DFT results

We ran r²SCAN+rVV10 on a surface Zn atom (bonded to 3 O, and to F of the adsorbate; 1.6 Å below the adsorbate-free surface's top heavy atom) beside intact adsorbed WF6 on bare amorphous InGaZnO4 (coverage 0.86 per nm²) (remark: one small patch, and a learned potential made the glass; partly dissociated, with a bond stretched by over 18%; a bond of the surface opens) and found that its shortest bond length Zn-O is 1.90 Å, its longest bond length Zn-O is 2.06 Å and its bond length Zn-F (to the adsorbate) is 2.19 Å.

When a surface Zn atom (bonded to 3 O, and to O of the adsorbate; 1.4 Å below the adsorbate-free surface's top heavy atom) beside the adsorbed product of the step O-GaEt2* + H2O → O-GaEt(OH)* + C2H6 (earlier: GaEt3 binds at O-H and loses Et as C2H6) on hydroxylated (0001) surface of wurtzite ZnO with 5.6 bridging OH groups per nm² (θ = 0.92 nm⁻²) is calculated with r²SCAN+rVV10 (remark: the slab has an unscreened polarization field; the product may have lower forms), the shortest bond length Zn-O is 1.93 Å, the longest bond length Zn-O is 1.97 Å and the bond length Zn-O (to the adsorbate) is 2.01 Å.